We ran r²SCAN+U on Ca3 O7 V2 [Cmc2₁, No. 36] and found that its theoretical density is 4.00 g/cm³.

We ran a photovoltaic cell's simulation (drift-diffusion, with HSE06's gap and AMSET on r²SCAN's bands) on inverse perovskite Sr₃GeO [Pnma, No. 62] and found that its laser power converter efficiency at a wavelength of 638 nm is 13.7 %, its PV cell fill factor under monochromatic laser light at 638 nm is 69 %, its short-circuit current density J_sc normalized to laser irradiance at 638 nm is 509 mA/W and its open-circuit photovoltage under laser excitation at 638 nm is 0.39 V.

We ran DFT (r2SCAN) on Co16 Hf6 Si7 [Fm-3m, No. 225] and found that its incompressibility is 207 GPa.

When the As4 Eu3 Pd3 Zn1 (103) surface [Pmmm, No. 47] is calculated with DFT (r2SCAN), the E_surf is 0.85 J m-2.

When Ca1 P2 Si1 [I-42d, No. 122] is calculated with DFT (r2SCAN), the atomic volume is 21.6 Å³ per atom.

When the T2-MgAl₂C₂ (10-11) surface [P-3m1, No. 164] is calculated with DFT (r2SCAN), the E_surf is 1.60 J m-2.

When the (001) surface of HfCo2B2 [I4/mmm] (no spin) is calculated with DFT (r2SCAN), the E_surf is 2.91 J m-2.

We ran hybrid DFT (HSE06) on α-Sr₃(PO₄)₂ and found that its theoretical min. direct gap is 7.61 eV.

We ran DFT (r2SCAN) on Sc5 Te2 [Cmcm, No. 63] (no spin) and found that its shear modulus G is 29.9 GPa and its Young's modulus is 78.5 GPa.

When Al1 Ba3 F9 [Pnma, No. 62] is calculated with diffusion Monte Carlo on cohesion (with LDA's fixed nodes, against r²SCAN), the change in cohesive energy on going from DFT to diffusion QMC is -0.06 eV atom⁻¹.

When MgPtBi [F-43m] is calculated with the relaxation of a second structure type (r²SCAN), the E_g(PbFCl-type) − E_g(original phase) at the DFT level is 0.00 eV and the volume change on transformation to the PbFCl-type structure is -8.0 %.

When CuCdAlS3 [Cm] is calculated with DFT (r2SCAN), the formation energy from the elements is -0.89 eV atom⁻¹.

When Fe1 Mn3 [Pmmm, No. 47] is calculated with DFT (r2SCAN), the net spin moment is 1.39 Bohr magnetons per atom.

We ran r²SCAN+U on Bi2NiO6 [P-31m] and found that its largest local moment is 1.74 μB, its magnetisation μ_0M is 0.00 T and its energy by which FM order is favored over the best competing order is -7 meV per magnetic atom.

When Na2 O6 Si1 Te1 [R3, No. 146] is calculated with hybrid DFT (HSE06), the theoretical min. direct gap is 5.40 eV and the theoretical band gap with SOC is 5.26 eV.

We ran DFT (r2SCAN) on Co1 Ni1 [R-3m, No. 166] and found that its formation energy from the elements is 0.02 eV atom⁻¹.

When NbNiAs [Pnma] is calculated with DFT (r2SCAN), the formation energy from the elements is -0.59 eV atom⁻¹.

We ran r²SCAN+rVV10 on As7 Ge4 In1 Rb2 [Cm, No. 8] and found that its theoretical density is 4.73 g/cm³, its decomposition energy (negative if stable) is 38 meV per atom, its crystal binding energy relative to isolated atoms is 3.26 eV atom⁻¹ and its DOS at the Fermi level is 0.08 per eV per atom.

When MnCo2Ga3 [P4/mmm] is calculated with DFT (r2SCAN), the atomic volume is 12.4 Å³ per atom.

We ran DFT (r2SCAN) on Th5AsP4 [Immm] and found that its formation energy from the elements is -1.71 eV atom⁻¹.

When Ga1 Hf6 N3 [P2₁/m, No. 11] is calculated with DFT (r2SCAN), the net spin moment is 0.00 Bohr magnetons per atom.

Measurements on LiI (NaCl structure, Fm-3m) find a Young's modulus of 27.45 GPa (polycrystal, 298 K, Voigt-Reuss-Hill average of single-crystal constants, from single-crystal elastic constants). Measurements on LiI (rock salt, Fm-3m) find a shear modulus of 10.89 GPa (single crystal, 295 K, Hill average of single-crystal constants, ultrasonic pulse). We ran r²SCAN+rVV10 on LiI [P63mc] and found that its shear modulus G is 5 GPa and its Young's modulus is 15 GPa.

We ran UppASD on a fit to orders in HSE06 on SrLaFeO4 [I4mm] and found that its T_N used for spin dynamics is 405 K, its frequency at the top of the magnon spectrum at 300 K is 16.7 THz and its line width Δν of the topmost magnon mode at 300 K is 2.2 THz.

When N3 O9 Y1 [R3, No. 146] is calculated with hybrid DFT (HSE06), the theoretical min. direct gap is 5.85 eV and the theoretical band gap with SOC is 5.85 eV.

We ran r²SCAN, at 300 K with vibrations on La3AlO6 [Cmc21] and found that its r2SCAN volume at 300 K including vibrational effects is 15.73 Å³ per atom.

We ran DFT (r2SCAN) on ScTiP [P4/nmm] (remark: the magnetic order is undecided) and found that its largest local moment is 0.15 μB, its magnetisation μ_0M is 0.10 T, its absolute value of the spin polarization at E_F is 12 % and its energy by which FM order is favored over the best competing order is 4 meV per magnetic atom.

We ran r²SCAN, of the electrons alone, at long wavelengths on pyrochlore Y2Hf2O7 [Fd-3m] and found that its refractive index is 2.049 and its optical anisotropy Δn is 0.000.

We ran r²SCAN+U on CuMn2F9 [P-3m1] and found that its formation energy from the elements is -2.41 eV atom⁻¹.

We ran DFT (r2SCAN) on the (111) surface of Cs2TiS3 [Cmcm] and found that its valence band maximum below the vacuum level is 4.51 eV.

When Br2 Cl2 Mo1 [P2/c, No. 13] is calculated with r²SCAN+D4, the interchain binding energy is 130 meV/Å and the energy of the isolated chain relative to the most stable bulk phase is 140 meV/Å.

When the In2 Pt1 (111) surface [Fm-3m, No. 225] is calculated with DFT (r2SCAN), the work function φ is 4.20 eV.

When rock-salt GaN [Fm-3m, No. 225] is calculated with the relaxation of a second structure type (r²SCAN), the DFT bandgap difference (zinc blende minus original structure) is 1.01 eV and the ΔV/V_initial (initial phase → zinc blende) is 21.3 %.